DFT results

- Ni2ZrTi [Pm], 3 + 3 superlattice: optB88-vdW (remark: doubtful: it includes the strain energy of another functional's geometry) E_f -0.4 eV/atom
- K₂AlInSb₂ [Cm], 1/1 superlattice: HSE06 E_f -0.4 eV/atom
- NiAl2 [Fm-3m]: r²SCAN E_f -0.5 eV/atom
- BaCa₂Zn₂CdIn [R3̄m], 2/2 superlattice: r²SCAN E_f -0.3 eV/atom
- HfPdSi [Pnma]: PBEsol E_f -1.0 eV/atom
- Sc₂ZrO [P6₃/mmc]: r²SCAN E_f -1.6 eV/atom
- Zn3Co [I4/mmm]: HSE06 E_f 0.2 eV/atom
- Hg4SrAs2 [R-3m]: PBEsol E_f -0.2 eV/atom
- CrRu₂Ga₂ [I4/mmm]: PBEsol E_f -0.1 eV/atom
- TiNbIr₂SiGe [P6̄m2], 2/2 superlattice: LDA (remark: doubtful: the cell's symmetry or starting geometry may have kept it from a lower structure) E_f -0.8 eV/atom
- LiAuSe [Cmcm]: r²SCAN E_f -0.7 eV/atom
- VSi2 [I4/mmm]: rMS-RPBEl E_f -0.4 eV/atom; vs experiment: VSi2 (hexagonal, P6222): formation enthalpy = -122.2 kJ/mol (298 K)
- TaNbRu₂Co₂Al₂ [P4̄m2], 2/2 superlattice: SOGGA E_f -0.5 eV/atom
- BaSr₂CaIr₄ [Pm], 1/1 superlattice: mBEEF (remark: doubtful: it includes the strain energy of another functional's geometry) E_f -0.2 eV/atom
- Ir₂Ni₄Al₂C [P4/mmm]: r²SCAN E_f -0.4 eV/atom
- Os₄Ga [I4/m]: optB86b-vdW (remark: doubtful: it includes the strain energy of another functional's geometry) E_f 0.2 eV/atom
- CdPbP2 [I-42d]: r²SCAN E_f 0.0 eV/atom
- BaCaHg₂Ge₂ [P6̄m2], 2/2 superlattice: r2SCAN-L (remark: doubtful: it includes the strain energy of another functional's geometry) E_f -0.5 eV/atom
- La₂FeRuGe₂ [P4̄m2], 1/1 superlattice: MACE-MPA-0 (machine-learned potential) E_f -0.6 eV/atom
- NbVC₂ [Pmmn], 2/2 superlattice: r²SCAN E_f -0.6 eV/atom
- U₂CuAuSn₂ [P6̄m2], 1/1 superlattice: PBEsol E_f -0.1 eV/atom
- 3R-copper indium oxide: r²SCAN E_f -1.3 eV/atom
- NaLiSc2S4 [P3m1], 1 + 1 superlattice: PBEsol E_f -1.8 eV/atom
- RhBiS [P213]: r²SCAN E_f -0.5 eV/atom